HSE06 predicts that a Se dopant on a Ge site in alpha-cristobalite GeO2 [P41212] (site fraction 1/8) has a lattice constant a of 4.962 Å, a lattice constant c of 7.640 Å, a mean distance from the doped site to its 4 nearest neighbours of 1.823 Å and a change in volume per atom of -0.090 %.

r2SCAN gives an As dopant on a Sn site in ζ-Cu10Sn3 [P63/m] (site fraction 1/6) a lattice constant a of 7.278 Å, a lattice constant c of 7.811 Å, a mean distance from the doped site to its 13 nearest neighbours of 2.740 Å and a change in volume per atom of -0.850 %.

r2SCAN gives Ni8AgCu3Sn4 [P4/mmm] a lattice constant a of 4.249 Å and a lattice constant c of 11.78 Å.

HSE06 gives GaNbO4 [P2/c] a lattice constant a of 4.602 Å, a lattice constant b of 5.570 Å, a lattice constant c of 4.940 Å, a density of 5.944 g/cm³, a mean distance to the nearest neighbour of 1.913 Å and a β of the conventional cell of 90.64 °.

r2SCAN gives Y3Au7Ga4 [P-1] a lattice constant a of 4.349 Å, a lattice constant b of 8.391 Å and a lattice constant c of 8.488 Å.

PBEsol predicts that a Lu dopant on a Dy site in L21 DyAu2In (site fraction 1/8) has a lattice constant a of 6.888 Å, a mean distance from the doped site to its 8 nearest neighbours of 2.917 Å and a change in volume per atom of -0.361 %.

r2SCAN predicts that a Cu dopant on a Si site (6-fold site) in benitoite-type BaSi4O9 (site fraction 1/8) has a lattice constant a of 6.546 Å, a lattice constant c of 9.568 Å, a mean distance from the doped site to its 6 nearest neighbours of 1.922 Å and a change in volume per atom of 3.158 %.

r2SCAN predicts that a Se dopant on a S site (5-fold site) in In3S4 [P-1] (site fraction 1/20) has a lattice constant a of 3.844 Å, a lattice constant b of 6.570 Å, a lattice constant c of 7.306 Å, a mean distance from the doped site to its 5 nearest neighbours of 2.818 Å and a change in volume per atom of 0.881 %.

r2SCAN predicts that a sheet of Hf2S3Se has a lattice constant a of 7.336 Å and a height between the outermost atoms of 3.229 Å.

r2SCAN predicts that Hf substituting for Ti in B19 TiAu [Pmma] (1 in 16) has a lattice constant a of 4.614 Å, a lattice constant b of 2.988 Å, a lattice constant c of 4.937 Å, a mean distance from the doped site to its 12 nearest neighbours of 2.925 Å and a change in volume per atom of 0.857 %.

r2SCAN predicts that Cd substituting for Al (next to 8 Al and 4 Ti) in TiTaAl4 [I-4m2] (1 in 16) has a lattice constant a of 3.968 Å, a lattice constant c of 24.41 Å, a mean distance from the doped site to its 12 nearest neighbours of 2.844 Å and a change in volume per atom of 1.371 %.

r2SCAN gives Ca2LaY [P4mm] a lattice constant a of 3.824 Å, a lattice constant c of 10.69 Å, a density of 3.272 g/cm³, a mean distance to the nearest neighbour of 3.688 Å and a shortest distance between two atoms of 3.576 Å.

r2SCAN gives a P dopant on a S site (site 2 of 2) in Y4GaAsS2 [P2/m] (site fraction 1/8) a lattice constant a of 7.066 Å, a lattice constant b of 3.974 Å, a lattice constant c of 7.041 Å, a mean distance from the doped site to its 6 nearest neighbours of 2.823 Å and a change in volume per atom of 0.278 %.

r2SCAN predicts that a P dopant on a S site (site 1 of 2) in Cu2CdGeS3Te [Cm] (site fraction 1/12) has a lattice constant a of 8.060 Å, a lattice constant b of 7.935 Å, a lattice constant c of 6.706 Å, a mean distance from the doped site to its 4 nearest neighbours of 2.304 Å and a change in volume per atom of 0.083 %.

r2SCAN predicts that Ag2Cu7 [C2/m] has a lattice constant a of 10.76 Å, a lattice constant b of 2.664 Å, a lattice constant c of 8.323 Å, a density of 9.518 g/cm³, a mean distance to the nearest neighbour of 2.527 Å and a β of the conventional cell of 105.0 °.

r2SCAN predicts that Ti5Si [Cmmm] has a lattice constant a of 3.908 Å, a lattice constant b of 12.97 Å and a lattice constant c of 3.814 Å.

PBEsol predicts that Rh4PdGa5 [P4/mmm] has a lattice constant a of 2.968 Å, a lattice constant c of 15.58 Å, a density of 10.48 g/cm³, a mean distance to the nearest neighbour of 2.604 Å and a shortest distance between two atoms of 2.591 Å.

HSE06 gives a P dopant on an O site (3-fold site) in Zr3GeO8 [Fmm2] (site fraction 1/16) a lattice constant a of 5.110 Å, a lattice constant c of 11.12 Å, a mean distance from the doped site to its 3 nearest neighbours of 2.531 Å and a change in volume per atom of 9.090 %.

r2SCAN predicts that B8 AlP has a lattice constant a of 3.594 Å and a lattice constant c of 5.717 Å.

r2SCAN predicts that a Si dopant on a P site in ZnGePAs [I212121] (site fraction 1/8) has a lattice constant a of 5.526 Å, a lattice constant b of 5.575 Å, a lattice constant c of 11.04 Å, a mean distance from the doped site to its 4 nearest neighbours of 2.383 Å and a change in volume per atom of 0.411 %.

r2SCAN predicts that Y2NiAl8 [P4/mmm] has a lattice constant a of 4.220 Å and a lattice constant c of 11.04 Å.

r2SCAN gives a Hg dopant on an In site (site 4 of 7) in In7GaAs6Sb2 [Pm] (x_Hg = 7.14%) a lattice constant a of 10.70 Å, a lattice constant b of 4.311 Å, a lattice constant c of 10.73 Å, a mean distance from the doped site to its 4 nearest neighbours of 2.656 Å and a change in volume per atom of -0.331 %.

r2SCAN predicts that Ba4MnTaO8 [Cmmm] has a lattice constant a of 5.818 Å, a lattice constant b of 13.14 Å and a lattice constant c of 5.806 Å.

r2SCAN predicts that an Au dopant on an Al site in Ta4AlC3 MAX phase (x_Au = 16.7%) has a lattice constant a of 3.124 Å, a lattice constant c of 24.26 Å, a mean distance from the doped site to its 12 nearest neighbours of 3.016 Å and a change in volume per atom of 0.266 %.

r2SCAN predicts that HfZr3P4 [Pm-3m] has a lattice constant a of 5.275 Å.

r2SCAN predicts that P substituting for S (site 2 of 2) in Pb4S3Te [Cmmm] (1 in 12) has a lattice constant a of 8.582 Å, a lattice constant b of 12.22 Å, a lattice constant c of 4.341 Å, a mean distance from the doped site to its 6 nearest neighbours of 2.899 Å and a change in volume per atom of -0.801 %.

r2SCAN gives a Cu dopant on a Nb site in A15 Nb3Al [Pm-3n] (site fraction 1/24) a lattice constant a of 5.167 Å, a mean distance from the doped site to its 14 nearest neighbours of 3.008 Å and a change in volume per atom of -0.888 %.

r2SCAN predicts that Ba2MgAu [P4/mmm] has a lattice constant a of 4.084 Å, a lattice constant c of 8.753 Å, a density of 5.642 g/cm³, a mean distance to the nearest neighbour of 3.545 Å and a shortest distance between two atoms of 3.461 Å.

HSE06 predicts that a Nb dopant on a W site in CaWO4 [I41/amd] (site fraction 1/6) has a lattice constant a of 7.402 Å, a lattice constant c of 6.707 Å, a mean distance from the doped site to its 4 nearest neighbours of 1.835 Å and a change in volume per atom of 0.769 %.

r2SCAN predicts that Ti3Ir2Ge3 [P-62m] has a lattice constant a of 7.073 Å, a lattice constant c of 2.919 Å, a density of 9.793 g/cm³, a mean distance to the nearest neighbour of 2.604 Å and a shortest distance between two atoms of 2.552 Å.

r2SCAN gives a Te dopant on a P site (site 3 of 4) in Au3SnP7 [P21/m] (site fraction 1/28) a lattice constant a of 6.347 Å, a lattice constant b of 11.17 Å, a lattice constant c of 6.512 Å, a mean distance from the doped site to its 4 nearest neighbours of 2.663 Å and a change in volume per atom of 2.187 %.

r2SCAN predicts that Rh substituting for Nb in NbIr [P4/mmm] (25% Rh) has a lattice constant a of 2.808 Å, a lattice constant c of 3.869 Å, a mean distance from the doped site to its 12 nearest neighbours of 2.784 Å and a change in volume per atom of -3.670 %.